Simulation summary

compound & symmetry & theory & result \\
\hline
DyPrNa$_{2}$O$_{4}$ & I$\bar{4}$m2, #119 & r2SCAN & energy offset between the first and second valence bands 0.00 eV \\
Ba$_{6}$Sb$_{2}$AsN & P2$_{1}$/c, #14 & r²SCAN+rVV10 & minimum Ba–N interatomic distance 2.78 Å; minimum Ba–As interatomic distance 3.17 Å; minimum Ba–Sb interatomic distance 3.48 Å \\
CuIrK$_{2}$H$_{6}$ & P$\bar{3}$m1, #164 & r2SCAN & volume per atom 14 Å³/atom \\
C16H15N3O2S & P-1 & r²SCAN+rVV10 & volume per atom 9 Å³/atom \\
ZrRhSi & Pnma & r2SCAN & 4d orbital population per Zr atom (occupied states) 3.0; centroid of the occupied Zr 4d PDOS (E$_{F}$ = 0) -2.37 eV; 4d orbital population per Rh atom (occupied states) 8.3; centroid of the occupied Rh 4d PDOS (E$_{F}$ = 0) -3.20 eV; 3p orbital population per Si atom (occupied states) 2.9; centroid of the occupied Si 3p PDOS (E$_{F}$ = 0) -3.50 eV \\
HfScLiS$_{4}$ & Imma, #74 & r2SCAN & effective mass of electrons 0.51 mₑ \\
IrRuF$_{6}$ & R$\bar{3}$, #148 & r2SCAN & minimum Ru–F interatomic distance 2.00 Å; minimum Ir–F interatomic distance 2.01 Å \\
Sn$_{2}$RhMgSr & P4/nmm, #129 & r2SCAN & hyperbolic window width 0.00 eV; interband ε$_{2}$ averaged over 800–2500 nm 23 \\
La2Pd3CuGa4 & P-4m2 & r2SCAN & interband part of Im ε(ω) at a photon energy of 3 eV 6.3; interband part of Im ε(ω) at a photon energy of 5 eV 6.5 \\
PaY$_{2}$Rb$_{2}$Se$_{6}$ & C2/m, #12 & r²SCAN+rVV10 & m$_{e}$* along a 1.8 mₑ; electron effective mass m$_{e}$* along the b direction 2.0 mₑ; effective mass of electrons along the ab-plane normal 3.0 mₑ \\
ordered Ta$_{0.75}$Nb$_{0.25}$Cr$_{2}$ & P3m1, #156 & r2SCAN & calculated energy gap including spin-orbit interaction 0.00 eV \\
BiCe6S12 & R-3, rhombohedral & HSE06 & magnitude of the largest Ce magnetic moment within atomic spheres 0.84 μ_B; magnitude of the largest S magnetic moment within atomic spheres 0.12 μ_B \\
Ta3V2B6 & Cmmm & r2SCAN & shear modulus G 234 GPa; Young's modulus E 557 GPa; Poisson's ratio (μ) 0.19; density 10.8 g/cm³; K 298 GPa; universal anisotropy 0.08 \\
ZrNiLa$_{2}$S$_{5}$ & Cmc2$_{1}$, #36 & r2SCAN & volume per atom 21 Å³/atom \\
BaSe3 & Cmcm & r²SCAN+rVV10 & enthalpy of formation -1.2 eV atom⁻¹ \\
CaBi4S7 & Cm & r²SCAN+rVV10 & density of states effective mass for electrons 0.79 mₑ; effective density of states at the conduction band edge at 300 K 1.8e+19 cm^-3; CB1–CB2 separation 0.37 eV; hole eff. mass 0.61 mₑ; DOS effective mass m*$_{DOS}$ (holes) 0.55 mₑ; N$_{V}$ (300 K) 1e+19 cm^-3 \\